First-principles data

Calculations on wurtzite Zn0.67Mg0.33O with substitutional Na on 8.33% of cations, charge-compensated by O vacancies on 4.17% of the O sublattice (no applied stress, one SQS realization with cell contents Zn28Mg16Na4O46) with DFT-LDA (remark: not checked against measurements) yield a longitudinal sound speed along c at open circuit of 6.40 km/s.
With r2SCAN meta-GGA, we obtain for (Ca, Zr)-codoped w-GaN with Ca on 16.7% and Zr on 16.7% of cation sites ((0001) epitaxial film, -2% biaxial strain, alloy modeled by one Ga32Ca8Zr8N48 SQS) (remark: not checked against measurements) a longitudinal sound speed along c at open circuit of 6.96 km/s.